Calculations on a (112̄0)-oriented VPdS₂ surface in P6̄m2 (6.1 Å film) with r2SCAN+SOC yield a near-Fermi-level density of states (DOS, window half-width ≈ 0.2 eV) of 0.587 states/eV per atom.

Calculations on LiAgGa₂S₄ in I4̄ with DFT-PBEsol yield a ΔHf of -0.79 eV/atom.

With hybrid DFT (HSE06), we obtain for Cr-site vanadium (4-fold site) in MgCr₅Se₈ in I4̄m2 (1 in 10) a total spin moment ms of the cell of 31 μ_B and a largest single-site spin moment (m_max) of 3.916 μ_B.

With SevenNet-l3i5 (machine-learned potential), we obtain for a neutral Ag monovacancy (site 4 of 7) in Ag₁₄GaSn in Amm2 (32-atom cell, from the pure elements) a formation enthalpy of 0.68 eV.

With DFT (r2SCAN), we obtain for Nb-site Co in Nb₃S₄ in P6₃/m (1 in 12) an a of 9.630 Å, a lattice parameter c of 3.404 Å, a mean dopant–neighbour distance over the 8 closest atoms of 2.600 Å and a per-atom volume change ΔV/V0 of 0.126 %.

Calculations on a neutral Ir monovacancy in KIrS₂ in R3̄m (28-atom cell, from the pure elements) with DFT-PBEsol yield a formation enthalpy of 2.82 eV.

With DFT (r2SCAN), we obtain for Fe substituting for Re in ReAgF6 in R-3 (1 in 4) a near-Fermi-level density of states (DOS, window half-width ≈ 0.4 eV) of 0.335 states/eV per atom, a spin polarization P close to the Fermi level of 99.00 % and a total spin moment ms of the cell of 9 μ_B.

With mBEEF, we obtain for As substituting for Sb in half-Heusler LuPtSb in F-43m (1 in 8) a ΔE_sub of 0.42 eV.

Calculations on a neutral Al monovacancy (5-fold site) in Sr₃Al₁₁ in Immm (42-atom cell, Al-rich) with BEEF-vdW (remark: doubtful: it includes the strain energy of another functional's geometry) yield a formation enthalpy of 0.90 eV.

With TASK, we obtain for MgLaAu₂Zn₂ in P3̄m1 a near-Fermi-level density of states (DOS, window half-width ≈ 0.2 eV) of 0.515 states/eV per atom.

With PBEsol+SOC, we obtain for the (10-10) surface of Co2Ag in P-3m1 (6.8 Å film) a magnetization M of 1.17 μ_B/atom.

With DFT (r2SCAN), we obtain for Cs₃RbKNaAs₂ in P3m1 a mixing energy relative to Rb₄KNaAs₂ and Cs₄KNaAs₂ in the P6̄m2 structure of 3.297 meV/atom.